rhombohedral AlHf$_{2}$N in R-3m was studied in PBEsol, where its volume equals 15.4 Å³/atom.

hexagonal Ag$_{3}$Y$_{3}$Si$_{2}$Ge in P-62m was studied in r2SCAN, where its volume equals 20.3 Å³/atom.